First-principles data

When CuNF [R-3m] is calculated with r2SCAN+D4, the calculated band gap is 1.65 eV.

We ran a learned potential, on a structure that the potential relaxed and DFT didn't on Cu2PdLi3P2 [P-3m1] and found that its V_MLIP (MLIP-relaxed geometry, not DFT-relaxed) is 13.51 Å³/atom, its E_f (MLIP energy and geometry, not DFT-relaxed) is -0.488 eV per atom and its machine-learned force field energy above the hull of competing phases (MLFF-optimised geometry, not optimised by DFT) is 76 meV atom⁻¹.

When Ag2LuLa [Fm-3m] is calculated with r²SCAN, the volume is 25.1 Å³/atom.

When CuLaS2 [P21/c] is calculated with r²SCAN, the ΔHf is -1.70 eV per atom.

We ran r2SCAN+rVV10 on NbO2Br [P21/m] and found that its ΔHf is -2.37 eV per atom.

We ran HSE (33% exact exchange) defect energies in mass action on a solid solution of 10 mol% CdTe in ZnTe, P-doped at a level of 10^16.67 cm⁻³, after growth at 800 °C with anion share 0.38 and found that its log10 of the hole concentration in cm⁻³ is 16.68, its log10 of the solubility limit in cm⁻³ is 18.91 and its chemical potential excess over saturation is -0.947 eV.

When TaHg2TlO6 [R-3] is calculated with r2SCAN+rVV10, the ΔHf is -1.45 eV per atom.

When aluminum arsenate (AlAsO4) [Cmcm] is calculated with GGA-PBEsol, the density ρ is 4.36 g/cm3. Measurements on AlAsO4 (trigonal, P3121) find a density of 3.25 g/cm³ (298 K).

We ran r2SCAN+rVV10 on Pt2Si [I4/mmm] and found that its density ρ is 15.13 g/cm3, its cohesive energy of the solid is 6.44 eV per atom and its DOS(EF) is 0.23 per eV per atom. Measurements on it find a density of 16.268 g/cm³ (X-ray).

When ordered MgPtSn0.5Si0.5 [Pmc21] is calculated with r²SCAN, the calculated band gap is 0.00 eV.

We ran learned potential, on a structure that it relaxed and DFT didn't on a (01-11)-oriented Ni2TiP2 surface [P-3m1] and found that its MLIP adsorption energy E_ads of H at the MLIP-relaxed geometry is 0.31 eV, its adsorption energy E_ads of OH (structure optimized and energy computed with a machine-learning interatomic potential) is -0.26 eV and its adsorption energy difference E_ads(H) − E_ads(OH) from MLIP relaxations is 0.57 eV.

We ran VASP (PBE+U) on Na–O in 4 nm of Ga18In18N36 and found that its defect level position above Ev is 0.9177 eV, its log₁₀ of the Shockley-Read-Hall (SRH) carrier lifetime is -9.16 s and its internal QE at a drive current density of 1000 A/cm² is 4.98 %.